amorphous InGaZnO₄ with no surface termination, one impact of a neutral 25 eV Cl atom, incidence along the surface normal, impact parameter 0.86 Å with respect to O at 2.0 Å depth and 1.02 Å with respect to Zn at 2.0 Å depth, surface temperature 0 K, depth counted downward from the top host atom by r2SCAN molecular dynamics (remark: one trajectory, not a mean; a learned potential made the glass) => projectile depth position (t = 0.8 fs) -1.71 Å, projectile depth position (t = 6.1 fs) -1.08 Å, projectile depth position (t = 11.5 fs) -0.45 Å, projectile depth position (t = 16.8 fs) 0.18 Å, projectile depth position (t = 22.5 fs) 0.80 Å, projectile depth position (t = 25.6 fs) 1.06 Å
clean bixbyite Y₂O₃(111), ligand transfer O* + CF4 → O-CF3* + F*, which hands F to a top Y atom (originally bonded to 5 O), 1.94 nm² slab cell by HSE06-D3(BJ)//r2SCAN+rVV10 (remark: not checked against measurements) => E_ads before reaction (negative = bound) -0.31 eV
ordered ZnSe₀.₂₅S₀.₇₅ (P-43m, cubic), As_S center, atomically ordered alloy by DD-RSH-CAM (remark: this method missed its lab check) => highest stable defect charge state 2 e, lowest stable defect charge state -1 e
CuCl(110) surface, reaction Cu* + Cl* + 2 NH3(g) → Cu vacancy + CuCl(NH3)2(g) at a top Cu atom (originally bonded to 3 Cl), 1.60 nm² slab cell by rev-vdW-DF2//r2SCAN+rVV10 (remark: not checked against measurements; the whole slab distorted, so it may not be the real surface) => energy change of the overall reaction per etched atom 0.48 eV
HfZrO4 (Pc), vacancy of O next to a vacancy of Zr, on the O site with 1 Hf + 2 Zr neighbours at a mean 2.11 Å, net spin 1 μB at charge -1 and 0 μB at charge -2 by DFT-HSE06 (remark: one charge is never the lowest (negative U); such values missed their lab check) => emission bandwidth at 0 K for electron capture by a center of charge -1 0.59 eV
Ag at the coherent Σ3 (112)[1-10] twin STGB of W (bcc), GB solute coverage = 1.36 atoms nm⁻² by DFT-r2SCAN (remark: this method missed its lab check) => min. E_seg, E(most stable segregation site) − E(most stable site in bulk W) -0.55 eV
the reaction Ru(MeCp)2* → Ru(MeCp)* + (MeCp)* on Ru(0001) precovered with 7.5 NH per nm², 1.59 nm² cell by r2SCAN+rVV10//rev-vdW-DF2 (remark: the same calculation in rev-vdW-DF2 missed its lab check on clean surfaces' barriers; the layer has a lower arrangement that the search missed; the clean surface was searched harder than the layer; DFT didn't follow the whole path; it binds differently on the clean surface; the clean surface's value is doubtful) => TS energy shift, covered minus clean surface, gas-referenced 1.08 eV
SnF₄(001) surface, reaction SnH3* + F* → Sn vacancy + SnH3F(g) at a top Sn atom (originally bonded to 6 F), 1.65 nm² slab cell by RPBE//r2SCAN+rVV10 (remark: not checked against measurements; a state may be metastable) => E_des of the etch product 1.39 eV
Mn impurity in a Σ3 [1-10](112) symmetric tilt boundary of FCC Ir, solute in place of Ir, solute density per area 1.38 nm⁻² by r2SCAN + Landauer transport (remark: this method missed its lab check on pure metals' clean boundaries; what a magnetic solute adds depends strongly on the functional; may not be converged) => solute-induced increase in specific grain boundary resistance 0.072 fΩ m², resistance-area product 0.646 fΩ m², R̄ 56.3 %, Landauer conductance per unit area 0.8715 ×10¹⁵ S/m²
the reaction Al(CH3)3* → Al(CH3)2* + CH3* on Al/Ni-terminated NiAl(110) precovered with 2.4 dmap per nm², 1.64 nm² cell, dmap: 1-dimethylamino-2-propoxide by harmonic transition-state theory on r2SCAN+rVV10//rev-vdW-DF2 (remark: the same calculation in rev-vdW-DF2 missed its lab check on clean surfaces' barriers; the layer has a lower arrangement that the search missed; the saddle has no imaginary mode on a rigid slab) => 200 °C forward rate constant, log10(k/s⁻¹) 8.7, 300 °C forward rate constant, log10(k/s⁻¹) 8.9, 400 °C forward rate constant, log10(k/s⁻¹) 9.0
CTa (Fm-3m, cubic), Cu randomly substituted for Ta, 12.0 defects per 100 lattice sites, i.e. 24% of the Ta sublattice, static lattice, directionally averaged by LDA + Kubo-Greenwood on PBEsol geometries (remark: not fully relaxed) => residual (zero-temperature) resistivity 133 uOhm cm, ρ_res/c (c = defect concentration) 11 μΩ cm per % of sites
O-covered Ag(111) at a coverage of 1.2 O atoms/nm², starting from the clean surface, 0.86 nm² slab cell by r2SCAN+rVV10 (remark: from a provisional projection) => average per-bond ICOHP of a 3-fold silver-coordinated oxygen adatom at an fcc site (O–Ag bonds) -1.94 eV, average O-Ag bond order (ICOBI) for added O at an fcc hollow site bonded to 3 Ag 0.30
Al₂Au (Fm-3m, cubic), Fe_Al center, chemical potentials bounded by the elemental phases or spontaneous vacancy formation, competing compounds not considered by PBEsol on r2SCAN geometries (remark: not checked against measurements) => heat of solution of bulk iron at the Au-rich limit 1.12 eV, heat of solution of bulk iron at the Al-rich limit 1.80 eV
reaction CoCp(CO)2* → CoCp(CO)* + CO* on Si-terminated CoSi2(111) precovered with 6.1 Co per nm², slab cell with a surface area of 1.49 nm² by r2SCAN+rVV10//rev-vdW-DF2 (remark: the same calculation in rev-vdW-DF2 missed its lab check on clean surfaces' barriers; may include the slab's own magnetism; an adsorbed state may be short-lived; it may split as it lands) => activation energy from the adsorbed reactant 0.05 eV
TiO₂(001) (anatase, initially bare) after HF adsorption to a surface coverage of 0.8 per square nanometer, 1.28 nm² slab cell by r2SCAN+rVV10 (remark: a rebuilt layer, which a real surface needn't reach; the starting surface has a lower form) => mean net atomic charge (Bader) before modification, surface O that gains 1 added H neighbours -1.10 e, mean QTAIM (Bader) atomic charge of surface O in the modified surface, 1 added H attached -1.12 e, mean O–Ti back-bond length before modification, for back bonds that stay intact, surface O bonded to 1 of the added H 1.742 Å, average backbond length to Ti after the modification for surface O bound to 1 of the added H (intact backbonds only) 1.797 Å
substrate-free HfO₂ film with a thickness of 6 cation layers, cut parallel to the (010) plane of the polar Pca21 crystal, polar axis along c, 2 NH₃ adsorbed on each surface per 26 Å² cell by PBEsol on r2SCAN+rVV10 geometries (remark: not checked against measurements) => γ_surf (mean of both faces, relative to the crystal and free NH3 at 0 K) 0.3 J/m^2, ΔE vs. bulk m-phase (P21/c) and free NH₃ at 0 K 152.3 meV per cation
a free-standing (100) film of 7 cation layers cut from rock salt (Fm-3m) MgO, 3×3 cell, bare, doped with 1 Sr for Mg per 79 Å² cell, dopants in the second cation layer by r2SCAN+rVV10 (remark: not checked against measurements) => mean Sr ECoN 5.9, mean distance from Sr to its bonded neighbours 2.299 Å, average Bader charge of Sr 1.44 e, avg. bond-vector change (far from dopants) 0.00 Å
C substituting for O, with H added, near the a-HfO₂/a-InGaZn₄O₇ interface, 3.7 Å into the a-InGaZn₄O₇ from interface 1 by DFT-HSE06 (remark: one site in one model; includes a wider rearrangement of the stack; an unsure charge correction; the passivant doesn't stay bonded at the defect; binding against interstitial H probably comes from the glass's unlike sites, not an attraction; not checked against measurements) => hydrogen binding energy with respect to interstitial H 5.8 Å into amorphous InGaZn₄O₇ (positive = bound), Fermi level in the middle of the amorphous InGaZn₄O₇ band gap 1.02 eV
tetragonal SrTiO₃(001) exposing a bare TiO₂ surface plane, etch step SOCl2(g) → 2 Cl (each on 1 Ti) + SO (on 2 O and 1 Ti) (SOCl2 breaking its S-Cl bond), 1.21 nm² slab cell by r2SCAN+rVV10 (remark: not checked against measurements) => reaction energy ΔEr from the isolated reactants to the product -3.76 eV
In-Ga-Zn oxide (amorphous, 2:3:1 metal atomic ratio), Ga atom (bonded to 4 O; 3.64 Å from the defect) at an O vacancy (charge 0; the missing O was bonded to 1 In and 2 Ga; nearest metals In at 1.6 Å, Ga at 1.8 Å, Ga at 2.1 Å, In at 2.9 Å and In at 3.6 Å) by HSE06 on r2SCAN geometries (remark: such values missed their lab check; a learned potential made the glass) => nuclear quadrupole coupling constant C_Q of ⁷¹Ga -15.6 MHz
sapphire (Al₂O₃), Nᵢ center, N↑ − N↓ equivalent to 2 μB at q = +1 and 1 μB at q = 0 by DFT-HSE06 (remark: the same atoms are lower as another defect; such values missed their lab check) => lattice relaxation energy in charge state +1, starting from the relaxed structure of charge state 0 1.46 eV, dimensionless Huang–Rhys coupling constant S for the defect relaxing in charge state +1 from its charge 0 geometry 31, effective harmonic phonon energy of the q = +1 potential energy curve in the +1/0 configuration coordinate diagram 39 meV, lattice relaxation energy in charge state 0, starting from the relaxed structure of charge state +1 1.85 eV, dimensionless Huang–Rhys coupling constant S for the defect relaxing in charge state 0 from its charge +1 geometry 29, effective harmonic phonon energy of the q = 0 potential energy curve in the +1/0 configuration coordinate diagram 58 meV
GaN, Be_Ga-Ca_Ga associate, N↑ − N↓ equivalent to 1 μB at q = -1 and 0 μB at q = -2 by DFT-r2SCAN (remark: the pair isn't bound at some charges; from an extrapolated curve; such barriers missed their lab check, and real ones can be far lower) => classical hole capture barrier at charge -2 from the configuration coordinate diagram 0.24 eV
reaction Ni(CH2CHCH2)(Cp)* → Ni(cyclo[CCHCHCHCH])(CH2CHCH2)* + H* on Ni-terminated δ-Ni2Si(100) (axes b < a < c) precovered with 22.9 Ni per nm², slab cell with a surface area of 1.05 nm² by RPBE//rev-vdW-DF2 (remark: an adsorbate's ring lies on the surface, and has nearly left its metal; an adsorbed state may be short-lived; the program warned about an electronic state) => activation energy from the adsorbed reactant 0.75 eV
ZrO₂:Zn (Pca2₁, 3.12% cation-site substitution, 1.56% of O sites vacant for charge balance), biaxially strained (-2%) (111) film, single Zr₃₁ZnO₆₃ SQS, coherent polarization reversal through the tetragonal structure by r2SCAN+rVV10 (remark: not checked against measurements) => polarization reversal barrier 26.9 meV per formula unit, relative energy of the reversed state (initial state = 0, dopants not redistributed) 9.6 meV per formula unit, Psp (half the switching charge along c) 52.2 μC/cm², spontaneous polarisation normal to the film surface, Ps,⊥ 31.2 μC/cm²